Crystal	Symmetry	System	Functional	Density of states within about 0.4 eV of the Fermi level [states/eV per atom]
Hf3P	#63	neutral interstitial H, 24-atom simulation cell	DFT-r2SCAN	0.541